When O interstitial near the amorphous HfO2/amorphous InGaZn4O7 interface (0.5 Å into the amorphous InGaZn4O7 from interface 1, bonded to 1 Ga + 1 In + 2 Zn at charge 0, bonded to 1 Ga + 1 In + 2 Zn at charge -2) is calculated with HSE06 (remark: one site in one model; a metastable level; the glass itself may hold the carrier; includes a wider rearrangement of the stack; the defect moves or rebonds away from this site; this method missed its lab check; includes rebonding), the vertical level above valence band of amorphous InGaZn4O7 (charge -2 to -1) is 0.49 eV, the relaxation energy after the vertical transition (charge -2 to -1) is 1.15 eV and the mass-weighted displacement ΔQ between the charge states (-1/-2) is 7.1 amu^½ Å.